Calculated properties

Task: estimate the HSE06 (on a learned potential's structures, which DFT didn't relax again where its forces were small, with any size correction from that potential's own relaxations, and in HSE06's lattice) result for the sodium chromium fluoride Na2CrF4 [P2_1/c, no. 14].
Answer: migration barrier for F by vacancies along the easiest path, by HSE06 0.503 eV